{"formula": "I4/mmm BaO2(110) on Pnnm RuSb2(010)", "xc": "r2SCAN+rVV10 with HSE06 band edges", "valence offset (film less substrate) [eV]": -0.672, "conduction offset (film less substrate) [eV]": 2.66}
{"formula": "Fm-3m CaF2(111) on R-3m MgAl2Se4(0001)", "xc": "r2SCAN+rVV10 with HSE06 band edges", "valence offset (film less substrate) [eV]": -3.94, "conduction offset (film less substrate) [eV]": 3.60}